Computed values

We ran PBEsol on SnGe (space group P3m1) and found that its volume is 28.7 Å³/atom. When the bismuth indium sulfide BiInS3 (space group #11) is calculated with PET-OMat-S (machine-learned potential), the volume is 26.5 Å³/atom. We ran r²SCAN on the Ru-Ni-Pt-Al compound Ru2NiPt3Al6 (space group #8) and found that its volume is 13.5 Å³/atom. When the titanium vanadium tungsten silicide Ti6V3WSi6 (space group #149) is calculated with optB88-vdW, the volume is 14.7 Å³/atom. When the yttrium scandium aluminum nitride YScAlN3 (space group #44) is calculated with SevenNet-0 (machine-learned potential), the volume is 11.8 Å³/atom. When InGaNSb (space group #156) is calculated with PBE+D4, the volume is 21.9 Å³/atom. We ran PBEsol on Ge3C (space group P3m1) and found that its volume is 17.2 Å³/atom. When the titanium molybdenum silicide TiMoSi2 (space group #31) is calculated with PBEsol, the volume is 14.2 Å³/atom.